[DFT-r2SCAN] CaPtGe (001) (space group P2_1/c), 10.5 Å film: WF = 3.76 eV
[DFT-r2SCAN] WSi2C3 (space group P3m1), B substituting for C (next to 4 Si), 1 in 12: length of lattice vector a = 3.129 Å, c-axis length = 8.081 Å, mean dopant–neighbour distance over the 4 closest atoms = 1.926 Å, relative variation of the volume per atom = 1.921 %
[DFT-HSE06] Np2AsP (space group P4/mmm): theoretical band gap = 0.00 eV
[DFT-PBEsol] Ta7VC8 (space group P-1), Si substitutional on C (site 4 of 4), 1 in 16: electronic DOS in a window of about ±0.4 eV centered on the Fermi energy = 0.334 states/eV per atom
[DFT-r2SCAN] NiIn5 (space group I4/mcm): length of lattice vector a = 7.005 Å, c-axis length = 10.85 Å
[DFT-r2SCAN] Ti4AlSb (space group C2/m): enthalpy of formation = -0.39 eV/atom
[BLYP] LaAgZn2 (001) (space group Pnma), 15.3 Å film (remark: doubtful: it includes the strain energy of another functional's geometry): surface energy σ = 0.84 J m-2
[DFT-r2SCAN] TaMo2 (space group P4/mmm), neutral vacancy on the Mo sublattice (next to 8 Mo), 24-atom cell: mean radial displacement of the defect's first coordination shell (positive outward) = -0.018 Å, max. displacement of host atoms = 0.030 Å
[mTASK] Si2GeSn (010) (space group Fmm2), 14.5 Å film, hydrogen-capped: theoretical direct band gap = 1.309 eV
[DFT-r2SCAN] HfZr2Se2Te4 (space group Cm), sheet, 2 layers: electronic DOS in a window of about ±0.2 eV centered on the Fermi energy = 0.138 states/eV per atom
[HSE06+D3] BeZnI4 (space group I222): theoretical largest gap near EF = 4.354 eV, theoretical E_LUMO − E_HOMO = 4.354 eV
[PET-OMAD-S (machine-learned potential)] MgAlInTe4 (space group Ama2): transverse elastic wave velocity in the polycrystal = 1.666 km/s, Debye temperature ΘD from the average sound velocity = 172.9 K
[DFT-HSE06] Ti6MoCu (space group I4/mmm), (100) surface, 8.6 Å film: electronic DOS in a window of about ±0.2 eV centered on the Fermi energy = 0.449 states/eV per atom
[DFT-r2SCAN] Ga6Te5Se, Sn substituting for Ga (site 2 of 6) in a sheet, 1 in 18 (remark: doubtful): WF = 4.21 eV
[mTASK] Mg3HgZn2S6 (space group Cm), Au substitutional on Mg (site 2 of 3), 1 in 9: total magnetic moment per cell = 0.994 μ_B, maximum local spin moment = 0.319 μ_B
[DFT-r2SCAN] Ta4NbC5 (001) (space group I4/m), 6.7 Å film: electronic DOS in a window of about ±0.2 eV centered on the Fermi energy = 0.313 states/eV per atom
[DFT-HSE06] K4H3F (space group Pm-3m), O substitutional on F, 1 in 4: total magnetic moment per cell = 1 μ_B
[DFT-r2SCAN] Ti5Ta (10-10) (space group P-62m), 4.3 Å film: WF = 3.30 eV
[v2-sregTM] Nb3V2CN4 (space group P3m1), neutral vacancy on the Nb sublattice (site 3 of 3), 40-atom cell: electronic DOS in a window of about ±0.4 eV centered on the Fermi energy = 0.355 states/eV per atom
[DFT-HSE06] Ca8PN4 (001) (space group F-43m), 15.7 Å film: WF = 1.99 eV
[SOGGA] Zn2AlNO2 (space group Cmc2_1), Cu substitutional on Zn, 1 in 12 (remark: doubtful: it includes the strain energy of another functional's geometry): ΔE_sub = 2.42 eV
[PET-OMAD-S (machine-learned potential)] AgTaN2 (space group I-42d): Hill shear modulus = 24.38 GPa, Young's modulus (Voigt–Reuss–Hill average) = 69.00 GPa, elastic tensor component C11 = 163.6 GPa, elastic tensor component C12 = 117.8 GPa, elastic tensor component C13 = 120.8 GPa, elastic tensor component C33 = 176.0 GPa
[DFT-PBEsol] MgCd2STe2 (space group Cm), Sb substitutional on Cd (site 3 of 4), 1 in 12 (remark: doubtful: the moment doesn't fit the electron count, so bands are partly filled on this k-mesh): theoretical largest gap near EF = 0.595 eV, theoretical E_LUMO − E_HOMO = 0.000 eV
[DFT-HSE06] Sc4Pd2AuIn (space group R-3m), Co substitutional on Pd, 1 in 8 (remark: doubtful): total magnetic moment per cell = 1.439 μ_B
[DFT-PBEsol] Hf4NiSn (space group P4/mcc): electronic DOS in a window of about ±0.4 eV centered on the Fermi energy = 1.049 states/eV per atom
[PET-OMat-S (machine-learned potential)] SnGe3SeSTe2 (space group Pm): enthalpy of formation = -0.20 eV/atom
[r2SCAN+rVV10] LiCoPO4 (lithium cobalt(II) phosphate) (space group C2/c), neutral P antisite on the Li site, 42-atom cell, from the pure elements: E_f = 7.02 eV
[DFT-PBEsol] Co3Cu3Te8 (space group R-3m), neutral Cu antisite on the Te site (next to 2 Co and 2 Cu), 28-atom cell, from the pure elements: E_f = 2.12 eV
[DFT (LDA)] AlB2N2P (100) (space group I-4m2), 8.9 Å film (remark: doubtful: it includes the strain energy of another functional's geometry): surface energy σ = 1.63 J m-2
[SOGGA] CoC4N2H8O4 (space group C2/m), sheet, 1 layer: WF = 4.23 eV
[HSE06+D3(BJ)] Sn3PtS6Se2 (space group P3m1), neutral Pt antisite on the S site (site 2 of 6), 36-atom cell: theoretical largest gap near EF = 1.448 eV, theoretical E_LUMO − E_HOMO = 1.448 eV
[DFT-PBEsol] Ta2GaC MAX phase, La substitutional on Ta, 1 in 16: ΔE_sub = 2.53 eV